kaolinite Al2Si2O9H4 by r2SCAN+rVV10 -> vibrational free energy (50 K) 146 meV/atom, vibrational free energy (100 K) 146 meV/atom, vibrational free energy (200 K) 141 meV/atom, vibrational free energy (298 K) 132 meV/atom, vibrational free energy (600 K) 77 meV/atom, vibrational free energy (1000 K) -43 meV/atom
Li4Ca(BO3)2 (Pnnm) by r²SCAN (remark: without LO-TO splitting) -> highest zone-center phonon frequency 1393 cm⁻¹